DFT results

Within SOGGA11, NiIrCo2 (P4/mmm) is found to have an electronic DOS in a window of about ±0.2 eV centered on the Fermi energy of 1.405 states/eV per atom, a mean carrier speed at the Fermi energy of 2.634 10⁵ m/s, a degree of spin polarisation around EF of -24.72 %, a largest local magnetic moment (spin contribution) of 1.661 μB, an E_MAE (easy axis > 0) of -0.148 meV atom⁻¹ and a Ku of -1.927 MJ/m³.
V3PdCu (I4mm) (+1.5% biaxial strain in the (001) plane) was studied in DFT (r2SCAN), where its electronic DOS in a window of about ±0.2 eV centered on the Fermi energy equals 0.799 states/eV per atom, its E(ε) − E(0) equals 4.231 meV atom⁻¹ and its avg. in-plane stress (+ = tension) equals 3.523 GPa.
IrBaF6 (R-3m) (+3% uniaxial strain along [11-20]) was studied in DFT (PBEsol), where its electronic DOS in a window of about ±0.2 eV centered on the Fermi energy equals 0.924 states/eV per atom, its degree of spin polarisation around EF equals -97.83 %, its largest local magnetic moment (spin contribution) equals 0.688 μB, its E(ε) − E(0) equals 1.899 meV atom⁻¹ and its axial stress under uniaxial loading (tensile positive) equals 1.532 GPa.
Experimentally, CoBiO3 (tetragonal, P4mm) has an ordered moment of 3.24 μB (for Co). Within optB88-vdW, CoBiO3 (R3m) is found to have an electronic DOS in a window of about ±0.2 eV centered on the Fermi energy of 0.723 states/eV per atom, a degree of spin polarisation around EF of -69.70 % and a largest local magnetic moment (spin contribution) of 1.240 μB.
InPt6 (R-3) was studied in DFT (r2SCAN), where its electronic DOS in a window of about ±0.2 eV centered on the Fermi energy equals 0.767 states/eV per atom.
Au4RhSc5 (P4/mmm) was studied in DFT (PBEsol), where its electronic DOS in a window of about ±0.2 eV centered on the Fermi energy equals 0.734 states/eV per atom.
Pd2CoTi2Si4 (P-3m1) (+1.6% uniaxial strain along [11-20], other dimensions held) was studied in r²SCAN+rVV10, where its electronic DOS in a window of about ±0.2 eV centered on the Fermi energy equals 0.592 states/eV per atom, its E(ε) − E(0) equals 2.951 meV atom⁻¹ and its axial stress under uniaxial loading (tensile positive) equals 3.704 GPa.
Co3Rh (Imm2) was studied in MS-B86bl, where its electronic DOS in a window of about ±0.2 eV centered on the Fermi energy equals 0.880 states/eV per atom, its mean carrier speed at the Fermi energy equals 3.307 10⁵ m/s, its degree of spin polarisation around EF equals -46.09 % and its largest local magnetic moment (spin contribution) equals 1.875 μB.
CuAgPS4 (I-4) (+1.5% biaxial strain in the (001) plane) was studied in DFT (r2SCAN) (remark: doubtful: the average over energy may be far from the value at the Fermi level itself, and can even change the other way), where its electronic DOS in a window of about ±0.2 eV centered on the Fermi energy equals 0.611 states/eV per atom.
La6Al2NO (Fm-3m) (-1% biaxial strain in the (110) plane) was studied in DFT (PBEsol) (remark: doubtful), where its electronic DOS in a window of about ±0.2 eV centered on the Fermi energy equals 0.454 states/eV per atom.
NiPdSi (P4/nmm) (on the lattice of PdNiGe) was studied in DFT (PBEsol), where its electronic DOS in a window of about ±0.2 eV centered on the Fermi energy equals 0.159 states/eV per atom.
PdRuV6 (Pm-3) was studied in OFR2, where its electronic DOS in a window of about ±0.2 eV centered on the Fermi energy equals 0.816 states/eV per atom.
Within DFT (r2SCAN), Hf2ScN (R3m) is found to have an electronic DOS in a window of about ±0.2 eV centered on the Fermi energy of 0.721 states/eV per atom and a mean carrier speed at the Fermi energy of 2.600 10⁵ m/s.
Ni5GeAs (P4/mmm) was studied in HISS, where its electronic DOS in a window of about ±0.2 eV centered on the Fermi energy equals 0.324 states/eV per atom.
NiPd2WGe2 (P-4m2) was studied in MGGAC, where its electronic DOS in a window of about ±0.2 eV centered on the Fermi energy equals 0.955 states/eV per atom.
2H-NbS2 (+1.5% uniaxial strain along [1-100], other dimensions held) was studied in rev-vdW-DF2, where its electronic DOS in a window of about ±0.2 eV centered on the Fermi energy equals 0.928 states/eV per atom, its E(ε) − E(0) equals 2.154 meV atom⁻¹ and its axial stress under uniaxial loading (tensile positive) equals 2.629 GPa.
Fe2MnSi3 (Cmmm) was studied in DFT (PBEsol), where its electronic DOS in a window of about ±0.2 eV centered on the Fermi energy equals 0.595 states/eV per atom, its degree of spin polarisation around EF equals -48.00 %, its Hill-averaged shear modulus GH equals 108.6 GPa, its modulus of elasticity (Hill average) equals 273.5 GPa, its largest local magnetic moment (spin contribution) equals 1.518 μB and its Voigt-Reuss-Hill Poisson ratio ν_VRH equals 0.259.
Within HISS, Ir4La2Mg3Ca (C222) is found to have an electronic DOS in a window of about ±0.2 eV centered on the Fermi energy of 0.339 states/eV per atom.
ZnAuNi2 (I4/mmm) (-0.75% biaxial strain in the (001) plane) was studied in r²SCAN-L (remark: doubtful: the average over energy may be far from the value at the Fermi level itself, and can even change the other way), where its electronic DOS in a window of about ±0.2 eV centered on the Fermi energy equals 0.894 states/eV per atom.
Al5RhZr (P4/mmm) (-2.4% biaxial strain in the (100) plane) was studied in DFT-LDA, where its electronic DOS in a window of about ±0.2 eV centered on the Fermi energy equals 0.322 states/eV per atom, its E(ε) − E(0) equals 18.32 meV atom⁻¹ and its avg. in-plane stress (+ = tension) equals -7.639 GPa.
Within DFT-LDA, InNb8 (I4/mmm) is found to have an electronic DOS in a window of about ±0.2 eV centered on the Fermi energy of 1.097 states/eV per atom.
WNi7 (Fm-3m) (+0.8% uniaxial strain along [111]) was studied in DFT-LDA, where its electronic DOS in a window of about ±0.2 eV centered on the Fermi energy equals 1.137 states/eV per atom.
Ni4Cu3 (I4/mmm) (on the lattice of Zn4Cu3) was studied in hybrid DFT (HSE06) (remark: doubtful: it relaxed to a cell whose proportions differ from the given one's by over 8%), where its electronic DOS in a window of about ±0.2 eV centered on the Fermi energy equals 0.304 states/eV per atom, its degree of spin polarisation around EF equals -20.25 % and its largest local magnetic moment (spin contribution) equals 0.936 μB.
Zn2Co3Nb (P4/mmm) was studied in DFT (PBEsol), where its electronic DOS in a window of about ±0.2 eV centered on the Fermi energy equals 0.653 states/eV per atom, its degree of spin polarisation around EF equals -0.25 % and its largest local magnetic moment (spin contribution) equals 0.174 μB.